Calculated properties

At the r²SCAN level, orthorhombic BTaW (Cmcm, No. 63) shows a V_zz(Ta) of 5.24 ×10²¹ V/m², a (V_xx − V_yy)/V_zz at the Ta site of 0.56, an absolute value of the nuclear quadrupole coupling constant of tantalum of 402 MHz, a highest pure quadrupole resonance frequency of tantalum of 83.3 MHz, a V_zz(W) of 3.56 ×10²¹ V/m² and a (V_xx − V_yy)/V_zz at the W site of 0.38.